Simulation summary

revPBE gives chromatite (CrCaO4) (+1.5% (001) biaxial strain, out-of-plane dimension fixed) a strain energy of 2.201 meV per atom and a mean in-plane stress σ∥ (positive = tensile) of 1.525 GPa.
DFT (PBE) gives PdPtGe2 in No. 31 (+1% uniaxial strain parallel to [100]) an atomic volume of 16.8 Å^3/atom.